Calculated properties

MoPd7 (Fmmm, #69) | r2SCAN+SOC | density of states within about 0.4 eV of the Fermi level: 0.928 states/eV per atom
Ti3WCo2 (P4/mmm, #123), neutral Co vacancy, 24-atom cell | r2SCAN+rVV10 | density of states within about 0.4 eV of the Fermi level: 0.871 states/eV per atom
CaAgGe2 (Pnma, #62) | r2SCAN+SOC | density of states within about 0.4 eV of the Fermi level: 0.256 states/eV per atom
Ti3VO6 (Pm, #6), neutral Ti vacancy (site 2 of 3), 30-atom cell | hybrid DFT (HSE06) (remark: doubtful) | net spin moment of the cell: 3 μB | largest spin moment on one atom: 2.149 μB
Sr2Au6Ga3 (R-3c, #167) | DFT (r2SCAN) | density of states within about 0.4 eV of the Fermi level: 0.315 states/eV per atom
Pt3S2Te3Se, sheet | DFT (r2SCAN) | formation energy: -0.39 eV per atom
LiBaBiI3Cl3 (P1, #1) | DFT (r2SCAN) | volume: 35.7 Å³ per atom
TaW6 (R-3), (10-10) surface, 6.8 Å film | DFT (PBEsol) | density of states within about 0.2 eV of the Fermi level: 0.907 states/eV per atom
YFeAl4 (Pmma), (001) surface, 13.3 Å film | DFT (r2SCAN) | work function: 3.63 eV
Zr8Ga4CN3 (P-3m1, #164), neutral Zr vacancy (site 3 of 4), 48-atom cell, from the pure elements | PET-OMat-S (machine-learned potential) | formation energy: 3.12 eV
Cd3Hg2S2Te3(010) (Cm, #8), 6.6 Å film | DFT (PBEsol) | electron affinity: 4.12 eV
In7P3As4 (R3m, #160), neutral In vacancy (site 4 of 7), 42-atom cell | MS-PBEl (remark: doubtful) | net spin moment of the cell: 0.969 μB
epsilon-Fe5Al8, Co at the Al position (11-fold site), 1 in 16 | PBEsol+DMFT | largest lasting moment of a d shell in the paramagnet: 1.965 μB | largest instantaneous moment of a d shell: 2.377 μB
Y2PdGe(010) (Amm2, #38), 3.9 Å film | hybrid DFT (HSE06) | theoretical band gap: 0.24 eV
CaCu9Cd2(100) (P4/mbm, #127), 8.3 Å film | hybrid DFT (HSE06) | density of states within about 0.2 eV of the Fermi level: 0.278 states/eV per atom
Ba2PI(11-20) (R-3m, #166), 11.7 Å film | hybrid DFT (HSE06) | ionization energy: 3.40 eV
HfTiSb (P4/nmm), neutral Hf vacancy, 24-atom cell, from the pure elements | MACE-MPA-0 (machine-learned potential) | formation energy: 1.39 eV
Mg2CdZn3Te6 (P1), In substituting for Mg (site 2 of 2), 1 in 4 | PET-OMat-S (machine-learned potential) | substitution energy: 1.53 eV
CdZnSeTe (Cc), (010) surface, 4.3 Å film | optB88-vdW | electron affinity: 3.43 eV
BaTiS4 (C2/c, #15), Nb at the Ti position, 1 in 8 | hybrid DFT (HSE06) | lattice constant a: 7.024 Å | lattice constant b: 16.91 Å | lattice constant c: 5.682 Å | mean distance from the doped site to its 6 nearest neighbours: 2.487 Å | change in volume per atom: 0.434 %
YFe3Ni2 (P6/mmm, #191), neutral Y vacancy, 36-atom cell, from the pure elements | r2SCAN+rVV10 | formation energy: 4.54 eV
AgAl(001) (Fd-3m, #227), 10.0 Å film | r2SCAN+D4 | surface energy: 1.29 J/m²
ScMn6Ge6 (P6/mmm, #191), Si at the Ge position (site 3 of 3), 1 in 18 | hybrid DFT (HSE06) (remark: doubtful: the cells may be in different spin or electronic states, so their differences needn't come from the stated change) | density of states within about 0.4 eV of the Fermi level: 0.378 states/eV per atom | spin polarisation near the Fermi level: -29.81 % | net spin moment of the cell: 54.73 μB | largest spin moment on one atom: 3.557 μB
Cs2CuAuI6(100) (I4/mmm, #139), 4.0 Å film | PET-OMat-S+D3(BJ) (machine-learned potential) | surface energy: 0.20 J/m²